compound & system & functional & remark & Arrhenius Ea for molecular desorption at 250 °C [eV] & lg(k_des/s⁻¹), molecular desorption, T = 150 °C & lg(k_des/s⁻¹), molecular desorption, T = 250 °C \\
\hline
a-SiO2 (4.1 OH/nm²) & bis(ethylcyclopentadienyl)ruthenium adsorbed on a full inhibitor layer of trimethoxy(propyl)silane (bound by Si(nPr)(OMe)3 + H* → SiC5H13O2* + CH4O; 2.8 per nm²), slab cell with a surface area of 1.45 nm² & transition-state theory on ωB97M-V//r²SCAN+rVV10 & not checked against measurements; one patch of a glass that a learned potential made; the slab has a lower form; with estimated vibrations & 0.62 & 10.8 & 12.3 \\